DFT results

At the DFT (PBEsol) level, CrCsTe2 [C2/m] shows a total magnetic moment per atom of 0.8 μ_B/atom.
According to r2SCAN meta-GGA, CrO6PbReSr [F-43m] (remark: doubtful) has a total magnetic moment per atom of 0.1 μ_B/atom.
According to r2SCAN meta-GGA, CCr2Rh2(10-11) surface [R-3m] (4.7 Å film) (remark: doubtful) has a total magnetic moment per atom of 0.2 μ_B/atom.
At the HSE06 hybrid DFT level, CoCu3Ni4(11-20) surface [P3m1] (4.9 Å film) shows a total magnetic moment per atom of 0.7 μ_B/atom.
According to HSE12s, CoIrMnSi [Imm2] has a total magnetic moment per atom of 1.3 μ_B/atom.
At the r2SCAN meta-GGA level, FeRu3Sc4(100) surface [I4/mmm] (6.7 Å film) (remark: doubtful) shows a total magnetic moment per atom of 0.5 μ_B/atom.
According to DFT (PBEsol), Fe5Mn3Nb8 [Pm-3m] has a total magnetic moment per atom of 0.3 μ_B/atom.
At the DFT (PBEsol) level, trirutile Cr2O6Te(001) surface (4.6 Å film) shows a total magnetic moment per atom of 0.4 μ_B/atom.
According to DFT (PBEsol), HgTi [P4/mmm] (remark: doubtful) has a total magnetic moment per atom of 0.3 μ_B/atom.
At the HSE06 hybrid DFT level, CoFe2Ni(11-20) surface [R3m] (6.2 Å film) shows a total magnetic moment per atom of 2.2 μ_B/atom.
At the r2SCAN meta-GGA level, CaMnRuSi2(100) surface [I-4m2] (6.0 Å film) shows a total magnetic moment per atom of 0.7 μ_B/atom.
According to DFT-LDA, Ge2Pd2U(100) surface [I4/mmm] (4.1 Å film) (remark: not the ground state) has a total magnetic moment per atom of 0.5 μ_B/atom.
According to HSE12, Co3InO8Tl [Cm] has a total magnetic moment per atom of 0.1 μ_B/atom.
At the HSE06+D3(BJ) level, CoMn2O6 [C2/m] (remark: not the ground state) shows a total magnetic moment per atom of 0.8 μ_B/atom.
According to r2SCAN meta-GGA, CoCu3Ni(11-20) surface [R3m] (3.7 Å film) has a total magnetic moment per atom of 0.5 μ_B/atom.
According to r2SCAN+rVV10, Ni4W [C2/m] has a total magnetic moment per atom of 0.5 μ_B/atom.
According to rMS-RPBEl, Co3Ge4Mo [R3] has a total magnetic moment per atom of 0.3 μ_B/atom.
At the HSE06 hybrid DFT level, NiRh3(111) surface [Pm-3m] (10.7 Å film) shows a total magnetic moment per atom of 0.8 μ_B/atom.
According to HSE06 hybrid DFT, FeInO8Ta2 [Cm] has a total magnetic moment per atom of 0.4 μ_B/atom.
According to r2SCAN meta-GGA, Co2IrRh [I-4m2] has a total magnetic moment per atom of 1.1 μ_B/atom.
At the HISS level, Fe5ScTa4(110) surface [P4/mmm] (6.4 Å film) shows a total magnetic moment per atom of 0.6 μ_B/atom.
At the rVV10 level, a 2D sheet of Hf2S8SnV [P2/m] (1 layer) shows a total magnetic moment per atom of 0.1 μ_B/atom.
According to DFT (PBEsol), Ni5Pd [P-62m] has a total magnetic moment per atom of 0.6 μ_B/atom.
At the HSE06 hybrid DFT level, AuNi4 [C2/m] (remark: doubtful: the cell isn't fully relaxed) shows a total magnetic moment per atom of 0.8 μ_B/atom.
According to HSE06 hybrid DFT, a thin (101)-oriented layer of Co2Ni4Zr (about 11 Å thick (on the ordered crystal's own axes), with Pt for the outermost Ni) has a total magnetic moment per atom of 0.8 μ_B/atom.
According to WC, Ti2Pt3Zn [C2/m] has a total magnetic moment per atom of 0.1 μ_B/atom.
According to HSE06 hybrid DFT, FeNi3(110) surface [P4/mmm] (7.0 Å film) has a total magnetic moment per atom of 1.4 μ_B/atom.
At the r2SCAN meta-GGA level, a (010) film of Fe2CoPt3 (about 11 Å thick ({110} on the underlying tetragonal axes), with Cu for the outermost Fe) shows a total magnetic moment per atom of 1.4 μ_B/atom.
According to HSE06 hybrid DFT, a thin (001)-oriented layer of Al12Cr (about 8 Å thick, with Zn for the outermost Al) has a total magnetic moment per atom of 0.2 μ_B/atom.
According to PBEsol+SOC, ThCr2Si2-type GdIr2Si2 (remark: not the ground state) has a total magnetic moment per atom of 1.4 μ_B/atom.
According to BEEF-vdW, CoMnNi2Pt2(001) surface [P2/m] (6.3 Å film) has a total magnetic moment per atom of 1.3 μ_B/atom.
According to DFT (PBEsol), FePt2V(100) surface [Pmmn] (8.6 Å film) (remark: doubtful) has a total magnetic moment per atom of 0.4 μ_B/atom.